At the DFT-PBEsol level, tetragonal NbRhPtPd (space group I-4m2, #119) shows a lowest optical phonon at the zone centre (negative if imaginary) of 136.1 cm⁻¹, a resistivity from phonons at 300 K (in the basal plane) of 21.09 μΩ cm, a resistivity from phonons at 300 K (along c) of 17.86 μΩ cm, an electron-phonon coupling constant λ of 0.358 and an electrons' mean free path at 300 K of 7.301 nm.

According to DFT-PBEsol, tetragonal Sc2ZrCu3 (space group P4/mmm, #123) has a lowest optical phonon at the zone centre (negative if imaginary) of 86.76 cm⁻¹.

At the MACE-MPA-0 (machine-learned potential) level, tetragonal Nb2Ni2GeSi (space group P4mm, #99) shows a lowest optical phonon at the zone centre (negative if imaginary) of 111.0 cm⁻¹.

At the DFT-r2SCAN level, rhombohedral PbSnSSe (space group R3m, #160) (+0.8% (0001) biaxial strain) shows a lowest optical phonon at the zone centre (negative if imaginary) of -52.70 cm⁻¹.

According to DFT (LDA), trigonal CaTa2O6 (space group P-31m, #162) has a lowest optical phonon at the zone centre (negative if imaginary) of -29.16 cm⁻¹.

At the DFT-r2SCAN level, monoclinic SnSi4GeC4 (space group Cm, #8) shows a lowest optical phonon at the zone centre (negative if imaginary) of 108.8 cm⁻¹.

According to DFT-r2SCAN, tetragonal Pd4PtAg4 (space group I4/mmm, #139) (ε_[001] = -1%, uniaxial) has a lowest optical phonon at the zone centre (negative if imaginary) of 100.2 cm⁻¹.

According to DFT-r2SCAN, cubic CsBaHgSb (space group F-43m, #216) has a lowest optical phonon at the zone centre (negative if imaginary) of 38.18 cm⁻¹.

At the DFT-PBEsol level, tetragonal RbCsMgBrCl3 (space group I4mm, #107) shows a lowest optical phonon at the zone centre (negative if imaginary) of 46.83 cm⁻¹.

At the AM05 level, K2SrMgBi2 (space group P-4m2) shows a lowest optical phonon at the zone centre (negative if imaginary) of 45.03 cm⁻¹.

According to HISS+SOC, trigonal RbHgGaF6 (space group P312, #149) has a lowest optical phonon at the zone centre (negative if imaginary) of 46.26 cm⁻¹.

According to SevenNet-0 (machine-learned potential), cubic PtGe (space group P2_13, #198) has a lowest optical phonon at the zone centre (negative if imaginary) of -25.96 cm⁻¹.

According to DFT-r2SCAN, tetragonal TiTaCu (space group P4/nmm, #129) (pressure: 9 GPa) has a lowest optical phonon at the zone centre (negative if imaginary) of 106.8 cm⁻¹.

At the DFT-r2SCAN level, α-Bi (+1.6% (11-20) biaxial strain) shows a lowest optical phonon at the zone centre (negative if imaginary) of 88.72 cm⁻¹.

At the DFT-r2SCAN level, 2H-InAs (ε_[11-20] = -1%, uniaxial) shows a lowest optical phonon at the zone centre (negative if imaginary) of 41.57 cm⁻¹.

At the PET-OMat-S (machine-learned potential) level, delafossite AgInO2 (space group R-3m, #166) (ε_[1-100] = +1.2%, uniaxial) shows a lowest optical phonon at the zone centre (negative if imaginary) of 78.63 cm⁻¹.

At the DFT-r2SCAN level, monoclinic Ir4Cd4AlB (space group C2/m, #12) shows a lowest optical phonon at the zone centre (negative if imaginary) of 75.51 cm⁻¹.

According to DFT-PBEsol, CaNi2B2 (space group C2/c) has a lowest optical phonon at the zone centre (negative if imaginary) of 137.9 cm⁻¹, an electron-phonon coupling constant λ of 0.183 and an electrons' mean free path at 300 K of 11.10 nm.

According to DFT-PBEsol, tetragonal WAl (space group P4/mmm, #123) has a lowest optical phonon at the zone centre (negative if imaginary) of 194.7 cm⁻¹.

According to DFT-PBEsol, HfNb3Mo2N6 (space group P3m1) has a lowest optical phonon at the zone centre (negative if imaginary) of 59.04 cm⁻¹, a resistivity from phonons at 300 K (in the basal plane) of 43.23 μΩ cm, a resistivity from phonons at 300 K (along c) of 825.8 μΩ cm, an electron-phonon coupling constant λ of 0.922 and an electrons' mean free path at 300 K of 2.759 nm.

At the DFT-HSE06 level, monoclinic WInO4 (space group P2_1/c, #14) shows a lowest optical phonon at the zone centre (negative if imaginary) of 84.93 cm⁻¹.

According to DFT-r2SCAN, Cd7Sn (space group Fm-3m) (on the lattice of Ag7Sn) has a lowest optical phonon at the zone centre (negative if imaginary) of 68.46 cm⁻¹.

According to DFT-PBEsol, Sc2MnAuC (space group P4/mmm) (at 4 GPa) (remark: not the ground state) has a lowest optical phonon at the zone centre (negative if imaginary) of 100.5 cm⁻¹.

According to DFT-HSE06, tetragonal InVO4 (space group I4_1/a, #88) has a lowest optical phonon at the zone centre (negative if imaginary) of 112.7 cm⁻¹.

At the DFT-HSE06 level, orthorhombic Ni3S (space group Cmcm, #63) shows a lowest optical phonon at the zone centre (negative if imaginary) of 95.21 cm⁻¹.

At the PET-OMat-S (machine-learned potential) level, orthorhombic Al3P2As (space group C222, #21) shows a lowest optical phonon at the zone centre (negative if imaginary) of 102.2 cm⁻¹, a mean lattice thermal conductivity at 300 K of 37.10 W/(m K) and a mean lattice thermal conductivity at 300 K with a single isotope of each element of 37.10 W/(m K).

At the DFT-HSE06 level, cubic GeC2N4 (space group Pn-3m, #224) (keeping the SiC2N4 lattice) shows a lowest optical phonon at the zone centre (negative if imaginary) of -290.0 cm⁻¹.

According to PET-OMat-S (machine-learned potential), rhombohedral CsYIn2Br6 (space group R3, #146) (keeping the CsLaIn2Br6 lattice) has a lowest optical phonon at the zone centre (negative if imaginary) of 24.91 cm⁻¹.

At the DFT-PBEsol level, rhombohedral LaBiSc2O6 (space group R3, #146) (keeping the LaBiAl2O6 lattice) shows a lowest optical phonon at the zone centre (negative if imaginary) of 62.25 cm⁻¹.

According to DFT-r2SCAN, monoclinic AgCdBi (space group C2/m, #12) (keeping the AgZnBi lattice) has a lowest optical phonon at the zone centre (negative if imaginary) of 31.15 cm⁻¹.

According to DFT-HSE06, tetragonal Ru2CuZn (space group P4mm, #99) has a lowest optical phonon at the zone centre (negative if imaginary) of 130.0 cm⁻¹.

According to MACE-MPA-0 (machine-learned potential), In4Al4P3As5 (space group Cm) has a lowest optical phonon at the zone centre (negative if imaginary) of 46.50 cm⁻¹.